AM05 run on niobium diboride in P-3m1, substitutional selenium on the boron site (Se_{B}), 1 out of 36 (remark: doubtful: it includes the strain energy of another functional's geometry) finished: substitution energy = 7.7 eV
HSE06+D3(BJ) run on TaSn3S8 in P2/m, substitutional chlorine on the sulfur site (Cl_{S}) (site 1 of 4), 1 out of 16 finished: substitution energy = 0.2 eV
optB88-vdW run on rutile vanadium dioxide, substitutional iron on the vanadium site (Fe_{V}), 1 out of 8 (remark: doubtful: it includes the strain energy of another functional's geometry) finished: substitution energy = 3.6 eV
mBEEF run on Zr2Pd9Zn in P4/mmm, Sc substituting for Zr, 1 in 4 (remark: doubtful: it includes the strain energy of another functional's geometry) finished: substitution energy = 0.1 eV
r²SCAN+rVV10 run on argutite (germania), substitutional gold on the germanium site (Au_{Ge}), 1 out of 8 finished: substitution energy = 7.2 eV
r²SCAN+D3(BJ)+SOC run on SrCu2GeSe4 in Ama2, substitutional bismuth on the germanium site (Bi_{Ge}), 1 out of 4 finished: substitution energy = 1.3 eV
MACE-MPA-0 (machine-learned potential) run on Sc4C3 in I-43d, substitutional yttrium on the scandium site (Y_{Sc}), 1 out of 32 finished: substitution energy = 0.6 eV
PBEsol run on YVO4 in I41/amd, H substituting for O, 1 in 24 finished: substitution energy = 4.8 eV
r2SCAN run on YAu3 in Pmmn, substitutional zinc on the gold site (Zn_{Au}) (site 1 of 2), 1 out of 24 finished: substitution energy = 0.4 eV
r2SCAN run on Ta3Nb3W2C4 in P3m1, Pb substituting for Ta (site 2 of 3), 1 in 12 finished: substitution energy = 4.3 eV
r²SCAN+rVV10 run on Fe2CoNi9 in P4/mmm, substitutional aluminum on the cobalt site (Al_{Co}), 1 out of 4 finished: substitution energy = -1.6 eV
PET-OMat-S (machine-learned potential) run on Y2Pd6P3 in P31m, substitutional sulfur on the phosphorus site (S_{P}), 1 out of 9 finished: substitution energy = 0.5 eV
r²SCAN+SOC run on HfCu2Si2 in I4/mmm, substitutional lead on the silicon site (Pb_{Si}), 1 out of 10 finished: substitution energy = 2.7 eV
HSE06 run on niobium(V) oxide in P-1, substitutional tin on the niobium site (Sn_{Nb}), 1 out of 8 finished: substitution energy = 6.3 eV
r²SCAN+rVV10 run on beta-aluminium titanate in Cmcm, substitutional phosphorus on the aluminum site (P_{Al}), 1 out of 12 (remark: doubtful: the cell isn't fully relaxed) finished: substitution energy = 5.9 eV
PBEsol run on Pb2SSe in Pm, substitutional bromine on the sulfur site (Br_{S}) (site 2 of 3), 1 out of 6 (remark: doubtful) finished: substitution energy = -0.1 eV